Calculated properties

r²SCAN predicts that Al3 Ga1 Mg2 O8 (Cm, #8) has a highest zone-centre vibration of the computed cell of 792.3 cm⁻¹ and an energy of mixing from MgAl2O4 and MgGa2O4 in the Cmcm structure of 5.323 meV/atom.
GGA-PBEsol gives Ga3 S1 Sb1 Se4 Te1 (Cm, #8) a highest zone-centre vibration of the computed cell of 329.0 cm⁻¹.